Calculated properties

Crystal  Space group  Theory  Reflectance at a wavelength of 450 nm [%]  Reflectance at a wavelength of 550 nm [%]  Reflectance at a wavelength of 633 nm [%]  Reflectance at a wavelength of 650 nm [%]
Zn₂CuY₃  Cmmm  DFT (r2SCAN)  43  45  48  48
RhTa₂Se₆  C2/m  r2SCAN+rVV10  39  35  33  33
Ca2Cu2In  Immm  DFT (r2SCAN)  59  68  72  71
MgCaSr  I4mm  DFT (r2SCAN)  50  64  73  73
Ca3MgIn2  Cmmm  DFT (r2SCAN)  60  59  55  54
Nb3AsS3  P63/m  DFT (r2SCAN)  38  41  42  41
Au₄LaBa  I4̄m2  DFT (r2SCAN)  47  50  52  51
AlZnPt₂Y  I4̄m2  DFT (r2SCAN)  38  61  71  70
AlZn₃Ta₂  P6₃/mmc  DFT (r2SCAN)  50  50  50  50
Pd₃Sr₂Ge₄Si  P4̄m2  DFT (r2SCAN)  44  54  59  60
Y₄LaS₅  Immm  DFT (r2SCAN)  35  65  81  82
SnZn₃Au₄Ca₂  P4̄m2  DFT (r2SCAN)  71  74  72  72
Co₈W  I4/mmm  DFT (r2SCAN)  59  61  63  62
Ga₂Sc₂Te  R3̄m  DFT (r2SCAN)  43  52  48  48
Tl₃LiSb₂Se₆  C2/m  r2SCAN+rVV10  49  49  44  43
Sc₈Si₃AsTe₄  R3̄m  DFT (r2SCAN)  39  38  45  46
LaCu2Al  R-3m  DFT (r2SCAN)  49  51  64  66
BiHgAs  P3m1  r2SCAN+rVV10  70  69  72  70
hexagonal close-packed europium  -  DFT (r2SCAN)  50  49  50  50
Al₃Zn₅Y₂  P4̄m2  DFT (r2SCAN)  57  58  57  57
Au₃Fe  P4/mmm  DFT (r2SCAN)  50  68  72  71
Zr₅BSb₃  P6₃/mcm  DFT (r2SCAN)  48  51  53  54
Ga₂InLa₂  P4/mbm  DFT (r2SCAN)  56  58  58  58
InAu₄Ag₃Ba₂  P4̄m2  DFT (r2SCAN)  63  63  66  65